First-principles data

BiNbTe4 (P21/m)
functional: DFT-PBEsol
electronic DOS in a window of about ±0.4 eV centered on the Fermi energy: 0.595 states/eV per atom

monoclinic CoGe (C2/m)
functional: DFT-PBEsol
electronic DOS in a window of about ±0.2 eV centered on the Fermi energy: 0.580 states/eV per atom

BaSrZr2O6 (Fm-3m)
functional: SevenNet-0+D3(BJ) (machine-learned potential)
remark: without LO-TO splitting
top zone-centre optical mode: 824 cm^-1

MgCuBiBr (P4/mmm)
functional: PBEsol+D3(BJ)
remark: doubtful: it includes the strain energy of another functional's geometry
formation enthalpy: -0.14 eV atom⁻¹

Sn4Si4C5Ge3 (P3m1), +1.2% biaxial strain parallel to (0001)
functional: rev-vdW-DF2
electronic DOS in a window of about ±0.4 eV centered on the Fermi energy: 0.158 states/eV per atom
strain energy: 3.295 meV atom⁻¹
mean biaxial stress (tension positive): 2.560 GPa

TaNbAsBi (Imm2), at 7.5 GPa
functional: DFT-PBEsol
volume per atom: 18.8 Å³ per atom

Al4TeSe2S (R3m)
functional: PBE+D3(BJ)
volume per atom: 25.1 Å³ per atom

Mg5Mn12Ga12 (I-43m)
functional: DFT-PBE
formation enthalpy: -0.01 eV atom⁻¹